Calculated properties

formula & space group & functional & remark & energy of mixing from Co and Ir in the P63/mmc structure [meV/atom] \\
\hline
CoIr & C2/m & LDA & doubtful: it includes the strain energy of another functional's geometry & -23.15 \\